DFT results

CpH(ads) → Cp(ads) + H(ads) on Ir(100)
functional: harmonic transition-state theory on rev-vdW-DF2
remark: this method missed its lab check on barriers
base-10 logarithm of the forward reaction rate constant in s⁻¹ at 200 °C: 11.2
base-10 logarithm of the forward reaction rate constant in s⁻¹ at 300 °C: 11.6
base-10 logarithm of the forward reaction rate constant in s⁻¹ at 400 °C: 11.9
log10 of the site-normalized backward rate constant in s⁻¹ at unit coverages, 300 °C: 3.6
log₁₀ of the surface reaction probability per collision from the gas phase at 300 °C: 0.0

elementary step N2O* → N2* + O* on CO-covered Mo(110) with 10.7 preadsorbed CO per nm², simulation cell of 1.12 nm² in the surface plane
functional: harmonic transition-state theory on rev-vdW-DF2
remark: this method missed its lab check on clean surfaces' barriers; an adsorbed state may be short-lived; the layer rearranges into a higher form than its reference, and a lower one may exist
base-10 logarithm of the forward reaction rate constant in s⁻¹ at 200 °C: 11.4
base-10 logarithm of the forward reaction rate constant in s⁻¹ at 300 °C: 11.7
base-10 logarithm of the forward reaction rate constant in s⁻¹ at 400 °C: 11.9